DFT results

| crystal | space group | case | method | remark | total magnetic moment per cell [Bohr magnetons] | max. atomic spin moment ms [Bohr magnetons] |
|---|---|---|---|---|---|---|
| Sn₂S₃Se | P3m1 | As substituting for S (AsS) (site 3 of 3), 1/12 substitution | vdW-DF2 | doubtful | 0.077 | 0.025 |